Simulation summary

formula	symmetry	case	functional	remark	isotropic hyperfine parameter a for ²⁷Al [MHz]	b(²⁷Al) = (A∥ − A_iso)/2 [MHz]
wurtzite AlN	-	complex formed by substitutional O on the N site and a N vacancy, charge +1, spin 1/2, about Cs symmetry, nucleus: Al with 3 N at 1.87 to 1.90 Å, 3.1 Å from the atom with the most spin, mean of 2 alike	DD-PBE0 on HSE06 geometries	the isotropic part lacks core polarization	147	12.6
sapphire (Al2O3)	-	complex formed by substitutional N on the O site and substitutional N on the O site, charge +1, spin 1/2, about C1 symmetry, nucleus: Al with 5 O at 1.84 to 1.98 Å and 1 N at 2.00 Å, 2.83 Å from the atom with the most spin	HSE	the isotropic part lacks core polarization	64.6	6.61
monoclinic Ga2O3	-	complex formed by substitutional Al on the Ga site and an O interstitial, charge +1, spin 1/2, on the Ga site with 6 O at a mean 2.00 Å, about C1 symmetry, nucleus: Al with 6 O at 1.84 to 1.98 Å, part of the defect, 1.91 Å from the atom with the most spin	HSE	the isotropic part lacks core polarization	-6.05	1.57
diamond cubic Si	-	complex formed by a substitutional Al impurity and interstitial Cr, charge +1, spin 2, about Cs symmetry, nucleus: Al with 4 Si at 2.36 to 2.55 Å and 1 Cr at 2.48 Å, part of the defect, 2.48 Å from the atom with the most spin	PBEsol on HSE06 geometries	the isotropic part lacks core polarization	-4.86	-2.02
HfSiO4	I4_1/amd, tetragonal	substitutional Al on the Si site, charge +1, spin 1, about C2 symmetry, nucleus: Al with 4 O at 1.68 to 1.79 Å, part of the defect, 1.79 Å from the atom with the most spin	r2SCAN on HSE06 geometries	a lower, rearranged state exists; the isotropic part lacks core polarization	-21.6	0.66
rutile TiO2	-	complex formed by substitutional Al on the Ti site and an O vacancy, charge 0, spin 1/2, about C1 symmetry, nucleus: Al with 5 O at 1.76 to 1.95 Å, part of the defect, 2.87 Å from the atom with the most spin	DD-PBE0 on HSE06 geometries	the isotropic part lacks core polarization	20.6	0.47
m-HfO2	-	complex formed by substitutional Al on the Hf site and substitutional F on the O site, charge +1, spin 1/2, on the O site with 3 Hf at a mean 2.08 Å, about C1 symmetry, nucleus: Al with 5 O at 1.84 to 2.00 Å, part of the defect, 2.91 Å from the atom with the most spin	r2SCAN on HSE06 geometries	a lower, rearranged state exists; the isotropic part lacks core polarization	-4.28	0.41